DFT results

Q: What does r²SCAN+rVV10 on rescaled r²SCAN geometries give for the bound P–vacancy pair, with the vacancy on the Ti site, in SiTi in Pnma (P with 2 Si and 6 Ti neighbors, one Si having left its site to become an antisite on the Ti sublattice) (remark: not checked against measurements)?
A: The binding energy of interstitial P to the vacancy (positive if they attract, without zero-point energy) is 2.90 eV and the binding energy of interstitial P to the vacancy (positive if they attract, with zero-point energy from r2SCAN) is 2.91 eV.